- MgGe2N2 (#164): r2SCAN+rVV10 formation energy -0.27 eV atom⁻¹
- CoFeVO4 (Imma): r2SCAN formation energy -1.91 eV atom⁻¹
- CsSrInSe3 (#63): PBE formation energy -1.29 eV atom⁻¹
- LiCoMoCl6 (#34): r2SCAN+rVV10 formation energy -1.35 eV atom⁻¹
- SrLaFeGeO6 (#8): r2SCAN+U formation energy -2.71 eV atom⁻¹
- Au12S5Br2 (I-42m): r2SCAN+rVV10 formation energy -0.04 eV atom⁻¹
- La2PoI2 (#166): r2SCAN+rVV10 formation energy -1.56 eV atom⁻¹
- LiEu2CuGe2 (#44): PBE formation energy -0.45 eV atom⁻¹
- VO(SO4) (#85): PBE formation energy -1.69 eV atom⁻¹; vs measured: VO(SO4) (phase not stated): formation enthalpy = -1309 kJ/mol (298 K)
- CsPd6S3 (#65): r2SCAN formation energy -0.43 eV atom⁻¹
- Gd2RhPt (#225): r2SCAN formation energy -0.98 eV atom⁻¹
- Cs3AuSe2 (#167): HSE06 formation energy -1.08 eV atom⁻¹
- Ti2CS (P63/mmc): PBE formation energy -1.27 eV atom⁻¹
- cinnabar (HgS): r2SCAN formation energy -0.24 eV atom⁻¹; vs measured: formation enthalpy = -58.2 kJ/mol (298 K, red form)
- LiCuVF7 (#5): r2SCAN+U formation energy -2.69 eV atom⁻¹
- Rb2Ta4O11 (#12): r2SCAN formation energy -2.87 eV atom⁻¹
- BaSr4O5 (#87): HSEsol formation energy -2.80 eV atom⁻¹
- Mg2SiN3 (#36): r2SCAN formation energy -0.96 eV atom⁻¹
- TlGaF4 (#140): r2SCAN formation energy -2.63 eV atom⁻¹
- K2AgCuF6 (Fm-3m): HSE06 formation energy -2.07 eV atom⁻¹
- TiFe5 (#216): PBE formation energy -0.13 eV atom⁻¹
- K4AgInTe4 (#23): r2SCAN+rVV10 formation energy -0.95 eV atom⁻¹
- LuGaWO6 (#149): r2SCAN formation energy -2.68 eV atom⁻¹
- WRe2B (#62): r2SCAN formation energy -0.24 eV atom⁻¹
- Ta2Co5BeB2 (#127): PBE formation energy -0.44 eV atom⁻¹
- RbScTiO4 (#2): r2SCAN+rVV10 formation energy -3.25 eV atom⁻¹
- Mn(OH)3 (P1): r2SCAN+rVV10 formation energy -1.43 eV atom⁻¹; vs measured: Mn(OH)3 (phase not stated): formation enthalpy = -212 kcal/mol (298 K, precipitated)
- Sb3O4Cl (#13): r2SCAN+rVV10 formation energy -1.42 eV atom⁻¹
- Na3BSe3 (P63/m): r2SCAN formation energy -0.93 eV atom⁻¹
- Cs2Te5 (#63): HSEsol formation energy -0.63 eV atom⁻¹
- Cr3TiO4 (#65): r2SCAN+U formation energy -2.03 eV atom⁻¹
- Li5CuS3 (#119): r2SCAN formation energy -1.29 eV atom⁻¹